First-principles data

Within PBEsol, the band of the Si-O stretch of OH bonded to La and Si (mixed with the Si-O stretch of OH bonded to Si; one mode per cell) at the reacting site before the step La-O-H* + HfCl4 → La-O-HfCl3* + HCl (earlier: LaCp3 binds at O-H and loses Cp as CpH, then H2O replaces the grafted group's Cp with OH, releasing CpH (twice)) on α-cristobalite SiO2(101) with 4.9 single silanols per nm² (1.6 nm² cell) (remark: not checked against measurements; other bonds also changed, which the equation doesn't show; rough, from few k-points) is found to have an infrared intensity (per cell, summed over both in-plane directions) of 150 km/mol.
Ge (Fd-3m) with V on 3.12% of the Ge sites (1.4×10²¹ cm⁻³) (periodic array of neutral dopants, at the undoped r2SCAN lattice, no spin-orbit coupling, conduction band edge taken at L) was studied in HSE06 on r2SCAN geometries (remark: not checked against measurements), where its Fermi level below the valence band edge equals 0.279 eV and its Fermi level below the conduction band edge equals 1.304 eV.
Within r2SCAN + T-matrix, a platinum-on-silicon substitution (Pt_Si) in 4H-SiC (4H polytype, hexagonal (h) Si site, charge +2) (remark: not checked against measurements; the defect's scattering is probably a little low; a charged defect's resonance can depend on the cell's size) is found to have a lowest resonant phonon-scattering frequency (sharp or broad, from the scattering phase shifts) of 3.3 THz.
The reaction Zr* + 4 F* + 4 H2(g) → Zr vacancy + ZrH4(g) + 4 HF(g) at a top Zr atom (originally bonded to 6 F) on (1̄11) surface of β-ZrF₄ (1.80 nm² cell) was studied in r2SCAN+rVV10 (remark: this method missed its lab check on which materials etch), where its overall reaction energy per atom removed equals 12.43 eV.
Within rev-vdW-DF2, SiI₃OCH(CH₃)₂ adsorbed on Ti₅Si₃(0001) exposing both Si and Ti atoms (remark: the program warned about an electronic state; an adsorbate has partly split) is found to have a zero-point energy change on adsorption of -0.01 eV, a net Bader charge on the adsorbate of -1.12 e, a work function change on adsorption (one adsorbate per 1.44 nm²) of 0.05 eV and a highest harmonic wavenumber of the adsorbate of 3032 cm-1.
Within HSE06 on r2SCAN geometries, an O atom (bonded to 1 In and 2 Zn; to 2 In and 2 Zn without the defect; 2.76 Å from the defect) at interstitial H (charge +1; as a hydroxyl; nearest metals Zn at 2.4 Å, In at 2.5 Å, Zn at 2.5 Å, In at 2.6 Å and Zn at 2.7 Å) in a-InGaZnO (In:Ga:Zn = 1:1:4) (remark: such values missed their lab check; a learned potential made the glass; includes a lasting rearrangement of the glass) is found to have a quadrupole coupling C_Q of ¹⁷O of 2.68 MHz.
Within HSE06, an In vacancy near the interface of HfO₂ on an In-terminated InAs(001) surface (0.2 Å into the InAs from interface 2, the lower cation-terminated (001) face of InAs against HfO2, at a site bonded to 2 As + 3 O) (remark: one site in one model; the defect moves or rebonds away from this site) is found to have a net spin moment (charge state -1) of 0.00 μB and a shortest distance across the vacancy, As-As (charge state -1) of 2.52 Å.
Within HSE06, Ge on Zr's site next to Mg on Zr's site in monoclinic ZrO2 [P21/c] (charge -1, spin 1/2, about C1 symmetry, nucleus: Zr with 7 O at 2.01 to 2.33 Å, 2.16 Å from the atom with the most spin) (remark: this charge is never the stable one) is found to have a quadrupole coupling eQVzz/h of ⁹¹Zr of -39.2 MHz, a field-gradient asymmetry η of 0.60, a net spin on the atom (in its Voronoi cell) of -0.018 electrons, a net s spin on the atom (in its PAW sphere) of -0.003 electrons, a net p spin on the atom (in its PAW sphere) of -0.001 electrons and a net d spin on the atom (in its PAW sphere) of -0.013 electrons.